{"compound": "non-crystalline SiOCN with 11 atom % H (represented by Si40O40N18C10H14)", "system": "reaction Si-C + CH3OH → Si-OCH3 + H-C of one molecule with one Si-C bond, at one 1.86 Å bond picked as typical, with the attacked Si bonded to 2 O, 1 N and 1 C, and the leaving C to 2 H and 2 Si at angles of 109°, 110° and 112° to the bond", "method": "PBE0-D3(BJ) on r2SCAN+rVV10 geometries", "remark": "the same calculation in r2SCAN+rVV10 missed its lab check on reaction energies; the glass is a bond-switching model; other bonds change too", "reaction energy (from the free gas and the empty glass, negative if favourable) [eV]": 1.47}